{"formula": "amorphous In-Zn oxide (In:Zn = 1:3)", "case": "In atom (bonded to 5 O; 3.04 Å from the defect) at interstitial H (charge -1; as H on metal; nearest metals Zn at 1.7 Å, Zn at 1.7 Å, In at 2.6 Å, Zn at 2.8 Å and Zn at 3.0 Å)", "xc": "HSE06 on r2SCAN geometries", "remark": "such values missed their lab check, which had only other elements; a learned potential made the glass; usually not the lowest form at this charge; includes a lasting rearrangement of the glass", "quadrupole coupling C_Q of ¹¹⁵In [MHz]": -332}